BaRhO6I [P312] | MACE-MPA-0 (machine-learned potential) | formation energy per atom: -1.36 eV atom⁻¹